## CH₃CH₂C(O)CHCHCHC* + O* → CH₃CH₂C(O)CHCCHC* + OH* on Ru(0001)
harmonic transition-state theory on optB88-vdW//rev-vdW-DF2 results
remark: the same calculation in rev-vdW-DF2 missed its lab check on barriers
log10 of the forward rate coefficient in s⁻¹ per surface site at 200 °C, for unit coverages of the reactants: -2.8
log10 of the forward rate coefficient in s⁻¹ per surface site at 300 °C, for unit coverages of the reactants: -0.1
log10 of the forward rate coefficient in s⁻¹ per surface site at 400 °C, for unit coverages of the reactants: 1.9
log10 of the site-normalized backward rate constant in s⁻¹ at unit coverages, 300 °C: 3.6